Task: estimate the r2SCAN+rVV10 result for Ag3Te2Cl2 [C2/m].
Answer: D(EF) with spin-orbit interaction 0.30 per eV per atom

Q: What does r²SCAN give for Sc5In2Te2 [Cmce, no. 64]?
A: The D(EF) with spin-orbit interaction is 0.44 per eV per atom.

Task: estimate the r²SCAN result for LaAu3Ge [Cm, no. 8].
Answer: D(EF) with spin-orbit interaction 0.43 per eV per atom

Q: What does r²SCAN give for Mg2Au2SbAs [Pm, no. 6]?
A: The D(EF) with spin-orbit interaction is 0.11 per eV per atom.

Q: What does r²SCAN give for SmCu2Sn2 [P4/nmm, no. 129]?
A: The D(EF) with spin-orbit interaction is 0.31 per eV per atom.

Task: estimate the r²SCAN result for TaVB3 [Cmcm, no. 63].
Answer: D(EF) with spin-orbit interaction 0.35 per eV per atom and cohesive energy with SOC 6.95 eV atom⁻¹

Task: estimate the r²SCAN result for AuCu3-type UIn3.
Answer: D(EF) with spin-orbit interaction 0.49 per eV per atom

Q: What does r²SCAN give for La6IrGe2 [P-62m, no. 189]?
A: The D(EF) with spin-orbit interaction is 1.21 per eV per atom.

Task: estimate the r²SCAN result for Hf2TaAlB8 [P6/mmm, no. 191].
Answer: D(EF) with spin-orbit interaction 0.16 per eV per atom and cohesive energy with SOC 6.75 eV atom⁻¹

Q: What does r²SCAN give for Ti2Sn3 [Cmce, no. 64]?
A: The D(EF) with spin-orbit interaction is 0.39 per eV per atom.

Task: estimate the r²SCAN result for Pt4Cu3Ge [I4/mmm].
Answer: D(EF) with spin-orbit interaction 0.36 per eV per atom

Task: estimate the r²SCAN result for Ti6CuSb2 [P-62m, no. 189].
Answer: D(EF) with spin-orbit interaction 0.75 per eV per atom